Compound  Symmetry  Case  Functional  Remark  Result
AsTeS2  P1, #1  mobile electrons  HSE06 + SOC  -  Seebeck coefficient α for a doping density of 1e+18/cm³ at 600 K -586 μV K⁻¹; Seebeck coefficient α for a doping density of 1e+19/cm³ at 600 K -388 μV K⁻¹; Seebeck coefficient α for a doping density of 1e+20/cm³ at 600 K -195 μV K⁻¹; Seebeck coefficient α for a doping density of 1e+21/cm³ at 600 K -48 μV K⁻¹
Ca3Zr2O7  Cmcm  electrons  HSE06 + SOC  -  Seebeck coefficient α for a doping density of 1e+18/cm³ at 900 K -626 μV K⁻¹; Seebeck coefficient α for a doping density of 1e+19/cm³ at 900 K -428 μV K⁻¹; Seebeck coefficient α for a doping density of 1e+20/cm³ at 900 K -236 μV K⁻¹; Seebeck coefficient α for a doping density of 1e+21/cm³ at 900 K -81 μV K⁻¹
Pd2FeSe2  Ibam, #72  Fe 2p photoelectron line, reference: LaFePO, in space group 129  r2SCAN  -  binding energy E_B (E_F = 0) 707.31 eV; XPS chemical shift 0.51 eV; core-level binding energy shift due to initial-state effects 0.63 eV; screening contribution to the core-level shift -0.12 eV
ordered Sn0.5Ge0.5S  Pmc21, #26  for T = 600 K  r2SCAN+rVV10  -  cutoff frequency for 50% of the phonon heat transport 47 cm^-1; cutoff frequency for 90% of the phonon heat transport 120 cm^-1
WDyO4Cl  C2/m, #12  -  r2SCAN  -  high-frequency dielectric constant 3.37; ionic dielectric constant 5.13; RI 1.84; refractive index anisotropy (Δn) 0.097; below-gap reflectance 0.087; clamped-ion polarisability 12.8 Å³ per formula unit
AlScY2O6  P21/c, #14  -  r2SCAN  -  mean vibrational wavenumber of the Y sublattice 183 cm^-1; mean vibrational wavenumber of the Sc sublattice 320 cm^-1; mean vibrational wavenumber of the Al sublattice 408 cm^-1; mean vibrational wavenumber of the O sublattice 437 cm^-1
PtF4  P2/c, #13  -  r2SCAN+rVV10  -  maximum phonon frequency 689 cm^-1; highest longitudinal-optic mode frequency at the Brillouin zone centre 689 cm^-1; average phonon frequency 321 cm^-1; first-moment Debye temperature 617 K; maximum phonon gap width Δω_max 132 cm^-1; ZPE 59.8 meV/atom
CuSeO4  P21/m  at 300 K  r2SCAN  -  κ-weighted median phonon group velocity for transport along the most conductive direction 2.5 km s⁻¹; median lifetime of heat-carrying phonons along the direction of highest thermal conductivity 5.8 ps
Cr3Si-type PtNb3  -  -  r2SCAN  In frozen waves, with the same functional and other k-points, the mode nearest to the one at 99 cm⁻¹ lies at 110, so that frequency is doubtful; In frozen waves, with the same functional and other k-points, the mode nearest to the one at 235 cm⁻¹ lies at 248, so that frequency is doubtful  pressure coefficient of the highest-frequency mode 2.5 cm-1/GPa; −∂ln ν/∂ln V for the topmost phonon mode 2.09; minimum phonon Gruneisen parameter with a low-frequency cutoff of 50 cm-1 1.6; B_0 215 GPa
ordered Ba1.5Ca0.5GeO4  P-3m1, #164  holes  r2SCAN + SOC  The holes are so heavy that they may hop rather than move in bands, which the calculation assumes  (PF/τ)_max (300 K) 12 ×10¹⁰ W/(m K² s); (PF/τ)_max (600 K) 19 ×10¹⁰ W/(m K² s); (PF/τ)_max (900 K) 25 ×10¹⁰ W/(m K² s)
Cu2GaAlSe4  I-4  electrons  r2SCAN + SOC  -  Seebeck coefficient α for a doping density of 1e+18/cm³ at 300 K -233 μV K⁻¹; Seebeck coefficient α for a doping density of 1e+19/cm³ at 300 K -83 μV K⁻¹; Seebeck coefficient α for a doping density of 1e+20/cm³ at 300 K -27 μV K⁻¹
AlGeSe3  P-31m, #162  -  r2SCAN+rVV10  -  F_vib(50 K) 33 meV/atom; F_vib(100 K) 29 meV/atom; F_vib(200 K) 11 meV/atom; F_vib(298 K) -18 meV/atom; F_vib(600 K) -150 meV/atom; F_vib(1000 K) -384 meV/atom
GaCa2SbO6  P21/c, #14  for T = 300 K  r2SCAN  -  cubic anharmonic force as a percentage of the harmonic force at classical thermal displacements 15; four-phonon percentage of the total scattering rate of heat-carrying phonons 8; percentage of lattice thermal conductivity from wave-like tunnelling 9
Sr2GeO4  P21/c, #14  -  HSE06  -  high-frequency dielectric constant 3.11; RI 1.76; refractive index anisotropy (Δn) 0.033; below-gap reflectance 0.076; clamped-ion polarisability 10.3 Å³ per formula unit
VHgAgO4  C2, #5  -  r2SCAN  -  highest frozen-ion linear electro-optic coefficient 1.80 pm/V
Pt2Nd3  R-3, #148  -  r2SCAN  -  a-axis resistivity at 300 K 210 μΩ-cm; electrical resistivity along the c axis at 300 K 220 μΩ-cm